DFT results

* amorphous In-Ga-Zn-O (In:Ga:Zn = 2:1:2), 14 Ga atoms, defect-free quenched configuration #7: r²SCAN with semicore states (remark: such values missed their lab check; a learned potential made the glass) ⁷¹Ga C_Q magnitude averaged over all sites 17.4 MHz, average absolute ⁷¹Ga NQCC (C_Q) across the 7 sites bonded to 4 O atoms 16.9 MHz, average absolute ⁷¹Ga NQCC (C_Q) across the 7 sites bonded to 5 O atoms 17.8 MHz
* amorphous oxide of In and Ga in the atomic ratio 1:2, 48 Ga atoms, defect-free quenched configuration #3: LAK on r²SCAN geometries (remark: such values missed their lab check; a learned potential made the glass) ⁷¹Ga C_Q magnitude averaged over all sites 17.1 MHz, average absolute ⁷¹Ga NQCC (C_Q) across the 26 sites bonded to 4 O atoms 17.5 MHz, average absolute ⁷¹Ga NQCC (C_Q) across the 18 sites bonded to 5 O atoms 17.6 MHz, average absolute ⁷¹Ga NQCC (C_Q) across the 4 sites bonded to 6 O atoms 12.1 MHz
* amorphous oxide of In and Ga in the atomic ratio 2:1, 24 Ga atoms, defect-free quenched configuration #6: LAK on r²SCAN geometries (remark: such values missed their lab check; a learned potential made the glass) ⁷¹Ga C_Q magnitude averaged over all sites 16.9 MHz, average absolute ⁷¹Ga NQCC (C_Q) across the 11 sites bonded to 4 O atoms 18.5 MHz, average absolute ⁷¹Ga NQCC (C_Q) across the 12 sites bonded to 5 O atoms 15.4 MHz